Simulation summary

DFT (LDA) predicts that In5P4As (space group I-4m2, tetragonal) has a hole mass (harmonic mean over directions) of 0.066 m_e, a shear modulus (Hill average) of 32.71 GPa, a Young's modulus (Hill average) of 84.65 GPa, an elastic constant C11 of 119.4 GPa and an elastic constant C12 of 31.83 GPa.

DFT (r2SCAN) gives the rhodium gallium germanide Rh2GaGe (space group Fm-3m, cubic) (remark: without LO-TO splitting) a highest zone-center phonon of 188 cm-1.

DFT-PBEsol predicts that Be4Na4As3P (space group Imm2, orthorhombic) (remark: doubtful) has a mean electronic relative permittivity of 8.121 and a long-wavelength refractive index (mean over directions) of 2.850.

DFT-PBEsol gives Sr5MgO6 (space group C2/m) a shear modulus (Hill average) of 56.67 GPa, a Young's modulus (Hill average) of 142.3 GPa, a Poisson's ratio (Hill average) of 0.256, a longitudinal speed of sound in a polycrystal of 5.910 km/s and a transverse speed of sound in a polycrystal of 3.385 km/s.